DFT results

rev-vdW-DF2//r2SCAN+rVV10 gives the reaction H(surface) + 1/2 Br2(g) → Br(surface) + 1/2 H2(g) on Si(100)-(2×1):H (one H on each dimer atom) with 6.8 H per nm² replaced by Br (1.18 nm² surface cell) (remark: r2SCAN+rVV10 missed its lab check on metals) a mean reaction energy (from zero up to this coverage) of -1.29 eV.

a mean-field microkinetic model on r2SCAN+rVV10//rev-vdW-DF2 (worse than guessing on published processes) gives thermal ALD Ir on Ir(111), pulse sequence IrCl3 → HI → H2 (doses: 10 Pa for 2 s then 100 Pa for 10 s then 100 Pa for 10 s, with 5 s purges) (remark: this model missed its lab check; self-limited growth) a net Ir growth per cycle (100 °C) of 0.24 atoms/nm² and a net Ir growth per cycle (200 °C) of 3.8 atoms/nm².

PBEsol ΔSCF on r2SCAN+rVV10 geometries predicts that a surface Ti atom (bonded to H and 8 Si; 0.1 Å below the adsorbate-free surface's top heavy atom) beside intact adsorbed acetone on clean C54-TiSi2(001) (surface coverage 0.64 nm⁻²) (remark: its lab check passed, but had no case like this; the thin slab distorts; the surface is metastable, as it has a lower form; its calibration, in a metal, may not carry over) has a core-level Ti 2p3/2 binding energy (from the Fermi level, calibrated to one measured line) of 453.69 eV.

harmonic transition-state theory on RPBE//rev-vdW-DF2 gives OCHC(O)O(ads) → OC(O)CO(ads) + H(ads) on the Cu(111) surface a log10 of the forward rate constant in s⁻¹ (200 °C) of -1.4, a log10 of the forward rate constant in s⁻¹ (300 °C) of 1.1, a log10 of the forward rate constant in s⁻¹ (400 °C) of 2.8 and a log10 of the backward rate constant in s⁻¹ (300 °C, per site at unit coverages) of 8.9.

r2SCAN+rVV10 predicts that an initially bare α-Al2O3(0001) slab carrying 15.3 adsorbed HCl per nm² (1.37 nm² surface cell) (remark: a rebuilt layer, which a real surface needn't reach) has a number of broken back bonds in the cell of 49.

r2SCAN+rVV10 with HSE06 band edges gives a substitutional H impurity at the Se site in 3R-InSe (3a site, CN = 3 (In), d_avg = 2.65 Å) (remark: this method missed its lab check) a transition level above valence band (+1/-1) of 0.68 eV and a transition level below conduction band (+1/-1) of 0.48 eV.

DFT-r2SCAN predicts that N_O + F near the interface of amorphous Al2O3 on amorphous InGaZnO4 (2.5 angstroms inside the InGaZnO4 (amorphous) from interface 1) (remark: one site in one model; shallow levels aren't counted; includes a wider rearrangement of the stack) has a stable charge with the Fermi level at the VBM of amorphous InGaZnO4 of 2 e and a stable charge with the Fermi level at the CBM of amorphous InGaZnO4 of -2 e.

r2SCAN+rVV10 gives the reaction O-H* + Ru(chd)(CO)3 → O-Ru(CO)3(chd·H)* (Ru(chd)(CO)3 = tricarbonyl(1,3-cyclohexadiene)ruthenium) on amorphous Ta2O5 film surface with an areal OH density of 4.7/nm² (1.27 nm² supercell) (remark: not checked against measurements; one patch of a glass that a learned potential made; other bonds change too; the slab has a lower form) a reaction energy (from the separated reactants to the adsorbed products) of -0.75 eV.